Calculated properties

We ran HSE12s on the (101) tetragonal LaRhAsF surface (P4/nmm, tetragonal) (3.6 Å thick film) and found that its valence band maximum below the vacuum level is 3.91 eV.
When the (010) surface of SnGe3 (Imm2) (13.7 Å film, hydrogen-capped) is calculated with PBEsol, the electronic density of states near the Fermi level (within about 0.2 eV) is 0.029 states/eV per atom and the excess energy per unit surface area vs. the bulk and free H2 molecules is 0.301 J/m².
When tetragonal Ir2Co (I4/mmm, tetragonal) is calculated with PBEsol, the electronic density of states near the Fermi level (within about 0.2 eV) is 1.151 states/eV per atom, the average band velocity magnitude at E_F is 4.576 10⁵ m/s, the spin polarization around the Fermi energy is -7.60 % and the largest atomic spin magnetic moment is 1.161 Bohr magnetons.
When the (100) monoclinic K2MgGeS4 surface (C2, monoclinic) (3.5 Å thick film) is calculated with HSE06, the average distance from each atom to its closest neighbor is 2.511 angstrom, the film thickness (nucleus to nucleus) is 1.998 angstrom and the smallest interatomic separation is 2.270 angstrom.